DFT results

We ran DFT (r2SCAN) on trigonal BiGeTe3 (space group P-31m) and found that its r2SCAN electron-phonon coupling constant λ at a doping of 0.1 holes per atom is 0.19, its r2SCAN ωln for hole doping of 0.1 per atom is 6.0 meV, its Tc (anisotropic, r2SCAN, 0.1 holes/atom) is 0.0 K and its superconducting Tc at 0.1 holes/atom (r2SCAN) is 0.0 K.